Computed values

Compound  Space group  System  Method  Remark  Result
LiNbIrTl  F-43m  -  HSE06  -  computed band gap 1.4 eV
AlB3P2As2  P3m1  -1% biaxial strain in the (0001) plane  PBEsol  without LO-TO splitting  highest zone-center phonon 730 cm⁻¹